Calculated properties

rev-vdW-DF2//r²SCAN+rVV10 predicts that the reaction O-H* + Si3H8 → O-SiH2(SiH3)* + SiH4 on amorphous HfO2 film surface with an areal OH density of 6.7/nm² (1.19 nm² cell) (remark: not checked against measurements; one patch of a glass that a learned potential made) has a final-state energy with products adsorbed, relative to reactants at infinite separation of -1.35 eV, a reaction energy including product desorption, relative to the separated reactants of -0.96 eV and a reaction energy for desorption of the gaseous product of 0.39 eV.
transition-state theory on rev-vdW-DF2//r²SCAN+rVV10 predicts that H2 adsorbed on TiN(111) with a full layer of O in the places of the next N, and H on one O in three, carrying the product of O-H* + MoF6 → O-MoF5* + HF (0.93 nm² cell) (remark: not checked against measurements) has an Arrhenius parameter Ea of molecular desorption at 250 °C of 0.02 eV, a lg(k_des/s⁻¹), molecular desorption, T = 150 °C of 12.3, a lg(k_des/s⁻¹), molecular desorption, T = 250 °C of 12.3, a lg(k_des/s⁻¹), molecular desorption, T = 350 °C of 12.3 and a lg(k_des/s⁻¹), molecular desorption, T = 450 °C of 12.3.